Computed values

Calculations on HfZrN2 (space group P-6m2) with PBEsol yield a volume of 11.9 Å³/atom. Calculations on HfZrCoP (space group P21/m) with PW91 yield a volume of 16.5 Å³/atom. With SevenNet-l3i5 (machine-learned potential), we obtain for Nb2W3C2N3 (space group Pm) a volume of 10.7 Å³/atom. Calculations on Pd2Ag3 (space group P4/mmm) with EAM (force field) yield a volume of 16.3 Å³/atom.